Calculated properties

According to MACE-MPA-0 (machine-learned potential), La₃Cs₃Te₅S [Cm, No. 8] has a volume of 42.9 Å³/atom.

At the HSE06 level, Bi₂Sr₂O₇ [Imma, No. 74] (-1% equibiaxial strain in (010)) shows a lattice constant a of 7.696 Å, a lattice constant b of 10.88 Å, a lattice constant c of 7.792 Å, a density of 7.181 g/cm³, a mean distance to the nearest neighbour of 2.134 Å and a shortest distance from Sr to its first shell of neighbours of 2.379 Å.

At the r²SCAN level, Zn₂MgO₃ [I4̄m2, No. 119] (-2.25% equibiaxial strain in (110)) shows a mean lattice thermal conductivity at 300 K of 33.35 W/(m K), a lattice thermal conductivity across the c axis at 300 K of 37.45 W/(m K) and a mean lattice thermal conductivity at 300 K with a single isotope of each element of 36.09 W/(m K).

At the r2SCAN+D4 level, ZnCd₄S₅ [R3m, No. 160] (remark: doubtful: it includes the strain energy of another functional's geometry) shows an energy of formation of -0.87 eV/atom.

At the PBEsol level, yttrium sesquiselenide [P3̄m1, No. 164] shows a volume of 25.7 Å³/atom.

At the r²SCAN level, HfTaV4 [F-43m] shows a calculated band gap of 0.00 eV.

According to PET-MAD-S 1.6 (machine-learned potential), CdHgZn6Te8 [P3m1] has an energy of formation of -0.53 eV/atom.

According to PBEsol+D3(BJ), Cd3HgZn2Se6 [Cm] (remark: doubtful: it includes the strain energy of another functional's geometry) has an energy of formation of -0.44 eV/atom.

At the SevenNet-l3i5 (machine-learned potential) level, PtRh₃Mo₄ [Fmm2, No. 42] (remark: without LO-TO splitting) shows a top optical phonon of 200 cm-1.

At the PET-OMat-S+D3(BJ) (machine-learned potential) level, Sc2GaAlN4 [P4/mmm] shows a bulk modulus of 209 GPa.

At the HSE06 level, CdCN2 [R-3m] shows a calculated band gap of 3.65 eV.

At the MACE-MPA-0 (machine-learned potential) level, Ru₂Si [Fm3̄m, No. 225] shows an energy of formation of -0.10 eV/atom.